Simulation summary

Calculations on Ni7Ti9O24 (R3) with r2SCAN (remark: the magnetic order is undecided) yield a largest atomic magnetic moment of 1.57 Bohr magnetons, a magnetization of 0.34 T, an absolute DOS spin polarization at EF of 100 % and an energy by which FM order is favored over the best competing order of 4 meV per magnetic atom.
With r2SCAN, we obtain for TiWFe4BeSi (I41md) a modulus of rigidity (G) of 159 GPa and a Young modulus of 396 GPa.
Calculations on PbSnNb₂S₄ (P3m1, #156) with r2SCAN yield a mean atomic volume of 21.9 Å^3/atom.
With r2SCAN, we obtain for a (11-20)-oriented surface of Tl₆Si₂O₇ (P-3, #147) a surface formation energy of 0.21 J m⁻².
With HSE06, we obtain for HfO₂ (Pca2₁, #29) a calculated minimum vertical gap between the valence and conduction bands of 6.34 eV, a ρ of 10.47 g/cc and an energy relative to competing phases of 24 meV atom⁻¹. Measurements on HfO2 (phase not stated) find a smallest direct gap of 5.9 eV and a density of 10.1 g/cm³.
With r2SCAN+rVV10, we obtain for Mg₃GeS₄ (Cmmm, #65) a mean atomic volume of 18.2 Å^3/atom.
Calculations on La12ScPd11AgSn11 (Amm2) with r2SCAN yield a ρ of 8.14 g/cc, an energy relative to competing phases of 33 meV atom⁻¹, a cohesive energy (E_coh) of 4.67 eV per atom and a DOS at the Fermi level of 0.32 per eV per atom.
Calculations on β′-As₂Te₃ with HSE06 yield a calculated minimum vertical gap between the valence and conduction bands of 0.66 eV and a calculated E_gap with SO coupling of 0.47 eV. When As2Te3 (amorphous) is measured, the optical gap is 0.83 eV (298 K, Tauc gap). When As2Te3 (monoclinic, C2/m) is measured, the band gap is 1.0 eV (0 K).
Calculations on HgZn2O3 (Fdd2) with the study of doping limits (r2SCAN, against HSE06's band edges) yield a depth of the n-type pinning level below the bottom of the conduction band of -1.32 eV, a p-type pinning level E_pin − E_VBM of 0.61 eV and a minimum of the electron and hole doping limits of -1.32 eV.
With r2SCAN, we obtain for Ag2Al4AsPS4 (Pmc21) a mean atomic volume of 21.4 Å^3/atom.
Calculations on La₂SbF₃ (P-3m1, #164) with r2SCAN+rVV10 yield a formation enthalpy of -3.45 eV per atom.
With r2SCAN, we obtain for a (010)-oriented surface of Mg₃Zn₈SiTe₁₂ (P1, #1) a surface formation energy of 0.18 J m⁻².